monoclinic Zn₄O(AsO₄)₂ (P2₁/c) | r2SCAN | formation energy -1.54 eV per atom
Y2NiRu (Fm-3m), (110) surface | r2SCAN (remark: on (110), C next to Ru and Y, H to Ni, Ru and Y) | energy of CH4's fragments side by side in r2SCAN -1.08 eV
orthorhombic Ba₉As₂Se₆ (Cmcm) | r2SCANh | formation energy -2.10 eV per atom
tetragonal SrCu₉Al₄(110) surface (I4/mcm) | r2SCAN | work function 3.25 eV
Co3Mn2O8 (Imm2) | r2SCAN+U | volume 10.2 Å³ per atom
orthorhombic Ti₅NbN₄(011) surface (Pmmm) | r2SCAN | work function 3.40 eV
BaTi(PO4)2 (C2/m) | HSE06 | calculated least direct gap 4.49 eV
triclinic Na₈GaAl₄HSi₆BO₂₆F(101) surface (P1) | r2SCAN (remark: may be polar) | surface energy 1.24 J/m²
SnGeF6 (P312) | r2SCAN+rVV10 | calculated band gap 3.65 eV
tetragonal ScNi₂P₂ (I4/mmm) | r2SCAN | net magnetic moment 0.00 μB per atom
tetragonal Cd₂PI (I-42d) | r2SCAN | net magnetic moment 0.00 μB per atom
perovskite SrGeO₃ | r2SCAN | electronic permittivity by r2SCAN 4.28
trigonal CaMg₄Bi₂Te₂ (P-3m1) | r2SCAN+rVV10 | formation energy -0.81 eV per atom
Ca3Gd9Al13Si7O44N4 (C2) | r2SCAN+U ΔSCF, scaled to measurement | energy of Ce³⁺'s lowest 4f-5d absorption 1.85 eV
GaBP2 (I-42d) | r2SCAN+rVV10 | volume 15.4 Å³ per atom
orthorhombic CsNi₄As₂ (Cmmm) | r2SCAN | density 6.63 g/cm³ | energy above competing phases 59 meV/atom | cohesive energy 3.86 eV/atom | states at Fermi level 0.53 per eV per atom